crystal, functional, remark, result
amorphous Al0.51Si0.49ON0.49, a learned potential, -, density 2.809 g/cm³; number density 83.68 atoms/nm³; mean coordination of the cations 4.151
amorphous Ge5Se89S6 (at.%), r²SCAN with HSE06's shift, "a learned potential made the glass; this method failed a lab check: Tauc gap, between like materials", calculated Tauc gap 1.54 eV
amorphous Y0.71Hf0.29O0.79N0.57, DFT (r2SCAN), a learned potential made the glass, static dielectric constant 20.8
"amorphous Ta2O5–La2O3 (80 mol% Ta2O5, 20 mol% La2O3)", DFT (r2SCAN), a learned potential made the glass, static dielectric constant 19.2
amorphous (Al2O3)0.333(HfO2)0.667, DFT (r2SCAN), a learned potential made the glass, static dielectric constant 13.7
"amorphous In2O3–SnO2–Ga2O3 (52.4 mol% In2O3, 38.7 mol% SnO2, 8.9 mol% Ga2O3)", r²SCAN with HSE06's shift, a learned potential made the glass, refractive index at 633 nm 2.110
amorphous N39B38Si23 at 2.473 g/cm³, r²SCAN+rVV10, a learned potential made the glass, mean bond length 1.700 Å; formation energy -0.597 eV/atom; pressure 2.2 GPa
"amorphous Al2O3–MgO (72.4 mol% Al2O3, 27.6 mol% MgO)", r²SCAN+rVV10, a learned potential made the glass, density 3.079 g/cm³; Young's modulus 151 GPa; mean coordination of the cations 4.49; mean bond length 1.836 Å; formation energy -3.19 eV/atom
amorphous Ge27As22Se51, DFT (r2SCAN), a learned potential made the glass, static dielectric constant 11.7
amorphous Si50S50, DFT (r2SCAN), a learned potential made the glass, static dielectric constant 7.01
amorphous Hf70La23Al7 oxynitride with 43% N, r²SCAN+rVV10, a learned potential made the glass, density 8.552 g/cm³; Young's modulus 132 GPa; mean coordination of the cations 5.77; mean bond length 2.215 Å; formation energy -2.79 eV/atom
"amorphous Al2O3–ZrO2–SiO2 (63.9 mol% Al2O3, 19.7 mol% ZrO2, 16.4 mol% SiO2)", DFT (r2SCAN), a learned potential made the glass, static dielectric constant 8.92
amorphous Ag6Ge22Te49Se23 (at.%), r²SCAN with HSE06's shift, a learned potential made the glass, refractive index at 1550 nm 4.206
amorphous C50H50 (2.050 g/cc), DFT (r2SCAN), a learned potential made the glass, static dielectric constant 4.77
"amorphous In2O3–Ga2O3–SnO2 (37.8 mol% In2O3, 30.3 mol% Ga2O3, 31.9 mol% SnO2)", r²SCAN+rVV10, a learned potential made the glass, density 6.281 g/cm³; Young's modulus 110 GPa; mean coordination of the cations 5.32; mean bond length 2.058 Å; formation energy -1.84 eV/atom
amorphous (ZrO2)0.57(TiO2)0.23(WO3)0.2, r²SCAN with HSE06's shift, a learned potential made the glass, calculated Tauc gap 4.19 eV; refractive index at 633 nm 2.206
amorphous Si0.54Ca0.2Mg0.16B0.1ON0.39, r²SCAN with HSE06's shift, a learned potential made the glass, calculated Tauc gap 5.52 eV; refractive index at 633 nm 1.727
Ni54Ti27Zr19 glass (at.%), DFT (r2SCAN), a learned potential made the glass, density 7.153 g/cm³; mean coordination 12.1; mean bond length 2.730 Å; formation energy -0.311 eV/atom
amorphous (TiO2)0.57(Al2O3)0.266(HfO2)0.165, r²SCAN with HSE06's shift, a learned potential made the glass, calculated Tauc gap 4.23 eV; refractive index at 633 nm 2.067
amorphous (Ga2O3)0.325(SiO2)0.384(SnO2)0.291, r²SCAN+rVV10, a learned potential made the glass, density 4.554 g/cm³; Young's modulus 92.8 GPa; mean coordination of the cations 4.65; mean bond length 1.873 Å; formation energy -2.19 eV/atom
amorphous Si37N34H29 (2.327 g/cc), DFT (r2SCAN), a learned potential made the glass, static dielectric constant 6.76
amorphous (SiO2)0.684(La2O3)0.316, DFT (r2SCAN), a learned potential made the glass, formation energy -3.348 eV/atom
amorphous Si0.5B0.3Ca0.1Mg0.1ON0.43, DFT (r2SCAN), a learned potential made the glass, static dielectric constant 6.30
"amorphous HfO2–Y2O3 (87 mol% HfO2, 13 mol% Y2O3)", DFT (r2SCAN), a learned potential made the glass, static dielectric constant 18.5